Calculated properties

At the r²SCAN0 level, YAlO3 [Pnma] shows a magnetic moment per atom of 0.0 Bohr magnetons per atom. At the DFT-r2SCAN level, Ba2Pd3 [#64] shows a magnetic moment per atom of 0.0 Bohr magnetons per atom. At the DFT-r2SCAN level, HfTi6Sn4 [P-6m2] shows a magnetic moment per atom of 0.0 Bohr magnetons per atom. At the r²SCAN+U level, Li5Ni2(PO4)3 [P-1] shows a magnetic moment per atom of 0.0 Bohr magnetons per atom. At the DFT-r2SCAN level, La2Zn2O5 [#62] shows a magnetic moment per atom of 0.0 Bohr magnetons per atom. According to r²SCAN+rVV10, Li8Pr7Ge10 [#65] (remark: 4f moments left out) has a magnetic moment per atom of 0.0 Bohr magnetons per atom. According to DFT-r2SCAN, ErRh2B2C [#139] (remark: 4f moments left out) has a magnetic moment per atom of 0.0 Bohr magnetons per atom. At the DFT-r2SCAN level, NH4ScCl4 [#88] shows a magnetic moment per atom of 0.0 Bohr magnetons per atom. At the DFT-r2SCAN level, PdCu5Al2 [#55] shows a magnetic moment per atom of 0.0 Bohr magnetons per atom. According to r²SCAN+rVV10, ZrSnO4 [#65] has a magnetic moment per atom of 0.0 Bohr magnetons per atom. According to DFT-r2SCAN, Y4MnS7 [#8] has a magnetic moment per atom of 0.0 Bohr magnetons per atom. At the DFT-HSE06 level, BeCdSn2P4 [#82] shows a magnetic moment per atom of 0.0 Bohr magnetons per atom. According to r²SCANh, Ag2HgSiSe4 [#31] has a magnetic moment per atom of 0.0 Bohr magnetons per atom. At the DFT-r2SCAN level, TmPt7Sb2 [#139] (remark: 4f moments left out) shows a magnetic moment per atom of 0.0 Bohr magnetons per atom. According to DFT-HSE06, KLa5Te8 [I-4] has a magnetic moment per atom of 0.0 Bohr magnetons per atom. At the DFT-HSE06 level, Pb4Zr3TiO12 [Pm] shows a magnetic moment per atom of 0.0 Bohr magnetons per atom. At the DFT-r2SCAN level, ScAu2 [#139] shows a magnetic moment per atom of 0.0 Bohr magnetons per atom. According to r²SCAN+rVV10, Sc2CoAgSn2 [#156] has a magnetic moment per atom of 0.0 Bohr magnetons per atom. According to DFT-r2SCAN, Tb3Ag3Ga8 [#71] (remark: 4f moments left out) has a magnetic moment per atom of 0.0 Bohr magnetons per atom. According to DFT-r2SCAN, Y2ZrO5 [C2/m] has a magnetic moment per atom of 0.0 Bohr magnetons per atom. At the DFT-r2SCAN level, Sr3Nb4O12 [#229] shows a magnetic moment per atom of 0.0 Bohr magnetons per atom. At the DFT-r2SCAN level, Sr4SeS3 [#12] shows a magnetic moment per atom of 0.0 Bohr magnetons per atom. At the DFT-r2SCAN level, Zr4GaC3 [#194] shows a magnetic moment per atom of 0.0 Bohr magnetons per atom. At the r²SCAN+rVV10 level, Pt2SnBi3 [#148] shows a magnetic moment per atom of 0.0 Bohr magnetons per atom.